Calculated properties

According to HSE03, PdHfSi in Pnma has a calculated electronic band gap of 0.00 eV.
According to vdW-DF, the (100) facet of GaIn₂As₃ in I4̄m2 (8.4 Å film) has an IP of 4.86 eV.